Simulation summary

magnesium cobalt silicide (Mg₃Co₄Si₄) (space group I4̄3m, No. 217); PBEsol; density of states within about 0.4 eV of the Fermi level 0.421 states/eV per atom
Ga₂SbSe (space group C2/m, No. 12); vdW-DF-cx; density of states within about 0.4 eV of the Fermi level 0.378 states/eV per atom
calcium manganese nitride (Ca₂MnN₂) (space group C2/m, No. 12); AM05 (remark: not the ground state); density of states within about 0.4 eV of the Fermi level 0.540 states/eV per atom; spin polarisation near the Fermi level 33.26 %; largest spin moment on one atom 0.831 μB
Hf₂ZrIr₆Pt₃ intermetallic (space group C2/m, No. 12), (001) biaxial strain, ε = +0.75%; r2SCAN; density of states within about 0.4 eV of the Fermi level 0.484 states/eV per atom; energy relative to the unstrained cell 3.306 meV/atom; mean in-plane stress, positive in tension 4.452 GPa